Calculated properties

When an In atom (bonded to 6 O; 3.43 Å from the defect) at an O vacancy holding one H (charge +1; as H on metal; the missing O was bonded to 3 In and 1 Zn; nearest metals Zn at 1.8 Å, In at 2.1 Å, In at 2.3 Å, In at 2.6 Å and In at 3.4 Å) in amorphous In-Zn mixed oxide with a molar In-to-Zn ratio of 2:1 is calculated with LAK on r2SCAN geometries (remark: such values missed their lab check, which had only other elements; a learned potential made the glass), the C_Q (e²qQ/h) of ¹¹⁵In is -98 MHz.

We ran rev-vdW-DF2 on cyclo-CCHCHCHCH adsorbed on the Al/Sc-terminated Al$_{3}$Sc(111) surface (remark: this method missed its lab check) and found that its formation energy referenced to gas-phase CH$_{4}$ and H$_{2}$ is 4.89 eV.

When a Si dangling bond (backed by two Si and one O) near the interface of HfO2/SiO2 on Si(001) (0.5 Å into the Si from interface 4, the lower (001) face of Si against SiO2, total charge 0, reaction: Si-H + H2O → Si-OH + H2) is calculated with r2SCAN + transition-state theory with a kT/h prefactor (remark: one path at one site in one model; more than one step, with one saddle converged; the products have a lower arrangement; not checked against measurements), the log10 of the reverse-reaction rate per second with zero-point vibrational energy correction, 125 °C is -4.6 and the log10 of the reverse-reaction rate per second with zero-point vibrational energy correction, 400 °C is 2.8.

When interstitial H in loosely packed, low-density amorphous InGaZnO$_{4}$ (5.53 g/cm³) (site average) is calculated with HISS (remark: a learned potential made the glass; not checked against measurements; leaves out levels buried in the valence band, so may be too shallow; some of its traps are shallow in r2SCAN, and may ionise in a larger cell), the filled Kohn-Sham defect level relative to the conduction band minimum (charge -1, as a hydroxyl beside two trapped electrons) is -1.50 eV.

We ran r2SCAN with semicore states on an O atom (bonded to 2 In and 1 Zn at 1.96 to 2.11 Å) in amorphous In-Ga-Zn oxide (In:Ga:Zn = 2:1:2) (defect-free, quenched sample 4) (remark: such values missed their lab check; a learned potential made the glass; the sign means little, as η is near 1) and found that its ¹⁷O quadrupole coupling C_Q (eQV_zz/h) is -4.29 MHz.

We ran r2SCAN+rVV10 on a ferroelectric o-phase (Pca21) Hf$_{0.5}$Zr$_{0.5}$O$_{2}$ (001) layer between two grounded Mo (110) contacts (8 cation planes thick, ordered alloy, bcc Mo strained to fit the film, abrupt single-domain model, polarization counted from cubic fluorite, polarized from bottom to top, with one O vacancy between cation planes 2 and 3 from the bottom, on a site that is fourfold in the bulk, one per 79 Å², neutral cell, planes counted from the interface that the polarization points away from) (remark: not checked against measurements) and found that its layer-projected DOS at the Fermi energy, cation layer 1 is 0.099 per eV per cation, its layer-projected DOS at the Fermi energy, cation layer 2 is 0.066 per eV per cation, its layer-projected DOS at the Fermi energy, cation layer 3 is 0.054 per eV per cation, its layer-projected DOS at the Fermi energy, cation layer 4 is 0.0023 per eV per cation, its layer-projected DOS at the Fermi energy, cation layer 5 is 0.00021 per eV per cation and its layer-projected DOS at the Fermi energy, cation layer 6 is 0.00069 per eV per cation.

We ran harmonic transition-state theory on RPBE//rev-vdW-DF2 on the reaction Rh(EtCp)* → Rh(cyclo[C(CHCH3)CHCHCHCH])* + H* on Rh(211) and found that its base-10 logarithm of the forward reaction rate constant in s⁻¹ at 200 °C is 8.1, its base-10 logarithm of the forward reaction rate constant in s⁻¹ at 300 °C is 8.9, its base-10 logarithm of the forward reaction rate constant in s⁻¹ at 400 °C is 9.6 and its log10 of the backward rate constant in site⁻¹ s⁻¹ at 300 °C and unit coverages is 7.0.

We ran HSE06-D3//r2SCAN+rVV10 on SiMe3F adsorbed on Si0.5Ge0.5(100)-(2×1), with one H on each dimer atom (coverage 0.82 per nm², intact) (remark: not checked against measurements; one random arrangement of the alloy) and found that its E$_{ad}$ (negative values indicate attraction to the surface) is -0.45 eV.

When the crystal-to-vapor transition 1/2 W$_{2}$(O$_{2}$CCF$_{3}$)$_{4}$ → WC$_{4}$F$_{6}$O$_{4}$ (molecules joined by long bonds, space group P-1, 1 formula unit per primitive cell, hypothetical packing copied from the Mo analogue) is calculated with PBE0-D4//rev-vdW-DF2 (remark: the same calculation in rev-vdW-DF2 missed its lab check on differences between like compounds), the E$_{sub}$ (no ZPE or thermal corrections) is 387.5 kJ mol⁻¹ and the Δ$_{sub}$H at 298 K is 379.9 kJ mol⁻¹.

We ran LDA + Landauer transport on Mn on the Ni site at the Σ3 (111)[1$\bar{1}$0] symmetric tilt grain boundary of CsCl-type NiAl (3.52 solute atoms/nm²) (remark: the same calculation in r2SCAN missed its lab check on pure metals' clean boundaries; what a magnetic solute adds depends strongly on the functional; may not be converged) and found that its impurity-induced excess boundary resistance (resistance × area) is 0.44 fΩ m², its ASR (area-specific resistance) is 1.12 fΩ m², its average reflection probability R is 54.8 % and its ballistic Landauer conductance per unit area is 0.4906 ×10¹⁵ S/m².

When tetragonal (P4mm) BaTiO$_{3}$(001) sandwiched between SrO-terminated SrRuO$_{3}$(001) electrodes under short-circuit conditions (film: 17 cation layers, termination: TiO$_{2}$, electrodes: SrRuO$_{3}$ (cubic perovskite) strained to the film, model: abrupt single-domain) is calculated with TASK on r2SCAN+rVV10 geometries (remark: not checked against measurements), the out-of-plane electric field E$_{film}$ (negative if opposed to the polarization P) is -2.5 MV/cm.

When a free-standing (111) film of 8 cation layers cut from polar orthorhombic (Pca21) HfO2 (polar axis c, with 4 H2O taken up on each face per 45 Å² cell) is calculated with one-shot HSE06 on r2SCAN+rVV10 orbitals and geometries (remark: the same calculation in r2SCAN+rVV10 missed its lab check; includes the effect of the field from its faces' net charge), the average adsorption energy E$_{ads}$ per H$_{2}$O molecule, referenced to the clean slab (negative if favourable) is -1.011 eV.

We ran rev-vdW-DF2 on an adlayer of atomic Si on Ni/Si-terminated NiSi(010) (axes b < a < c) (slab cell with a surface area of 1.16 nm²) (remark: not checked against measurements; lies above a mixture of thinner and denser layers in rev-vdW-DF2) and found that its average formation energy per adsorbate at a coverage of 10.4 nm⁻², relative to gas-phase SiH$_{4}$ and H$_{2}$ is -0.37 eV.

When Ni diffusion via vacancies in TiC (Fm$\bar{3}$m, no. 225) (on the C sublattice, in a pair with one C vacancy) is calculated with optB86b-vdW on r2SCAN geometries (remark: the same calculation in r2SCAN missed its lab check), the diffusion activation energy at constant vacancy concentration is 2.18 eV.

When single Ag atom on unsupported 1H-phase MoS$_{2}$ monolayer with a Mo vacancy and three of the S atoms bonded to it also missing, cut from the upper face is calculated with HSE06+rVV10 on r2SCAN+rVV10 geometries (remark: the same calculation in r2SCAN+rVV10 missed its lab check), the binding energy at the global-minimum site with respect to the free atom, positive if bound is 2.48 eV, the saddle-point energy for permeation relative to the free atom is -2.15 eV, the most favorable site energy, adatom on the perfect sheet as reference is -1.76 eV and the E$_{TS}$ for penetration vs. adatom on the pristine sheet is -1.43 eV.

We ran HSE06-D3(BJ)//r2SCAN+rVV10 on the reaction O-H* + (O)2Zr(NMe2)2* → (O)3Zr(NMe2)* + HNMe2 (later ligand exchange; following O-H* + Zr(NMe2)4 → O-Zr(NMe2)3* + HNMe2 and then O-H* + O-Zr(NMe2)3* → (O)2Zr(NMe2)2* + HNMe2; the grafted Zr is bonded to two O of the surface) on amorphous SiO2 with 4.1 OH per nm² (1.45 nm² cell) (remark: r2SCAN+rVV10 missed its lab check on barriers; may be largely strain; no saddle was found; one patch of a glass that a learned potential made) and found that its overall activation energy, largest rise from any state to a later one, with desorption included is 0.99 eV.